Simulation summary

- C8H4N2S2 (P2_1/c): r2SCAN+D4 (remark: doubtful) mean electron effective mass 3.83 m_e
- CoUPbBaO6 (P4/nmm): TM (remark: doubtful: it includes the strain energy of another functional's geometry) formation energy -2.30 eV/atom
- FeOI (P2/c): PBE0 largest spin moment on one atom 3.975 μB
- CO2 (P42/mnm), at 2 GPa: HSE06+D3 calculated band gap 8.42 eV
- monoclinic Cu2SiS3: DFT-HSE06 mean electron effective mass 0.28 m_e
- Cu3NiCo4 (R-3m): DFT-PBEsol lattice constant a 4.951 Å, lattice constant c 12.13 Å, density 9.383 g/cm³, mean distance to the nearest neighbour 2.475 Å, shortest distance from Co to its first shell of neighbours 2.475 Å, longest distance from Co to its first shell of neighbours 2.476 Å
- InSCl (R3m): HSE06+D3 volume 28.3 Å³/atom
- PtRh4 (R-3m): DFT-PBEsol density of states within about 0.2 eV of the Fermi level 1.371 states/eV per atom
- MgAg2GeSe4 (C2): r2SCAN+rVV10 median energy of the optical transitions 4.767 eV
- RbBaHgBi (F-43m): DFT-PBEsol (remark: doubtful) static dielectric constant 32.1
- AlNi4La (Cmmm): DFT-r2SCAN density of states within about 0.2 eV of the Fermi level 0.445 states/eV per atom
- AsF3 (P63), at 4 GPa: HSE06+BSE binding energy of the lowest direct exciton 1.546 eV, energy of the lowest bright exciton 5.697 eV, refractive index at 589 nm with excitons 1.734
- Pd9Fe2Mg (P4/mmm): DFT-PBEsol volume 14.3 Å³/atom
- InCuSSe (C2/m): PET-OMAD-S (machine-learned potential) (remark: without LO-TO splitting) highest zone-center phonon frequency 312 cm-1
- Ni2UB2C (I4/mmm), uniaxial strain ∥ [110]: +2.25%: DFT-PBEsol mean transverse strain -0.582 %
- AgBa2B2S6 (C2/m): DFT-HSE06 density of states within about 0.4 eV of the Fermi level 0.076 states/eV per atom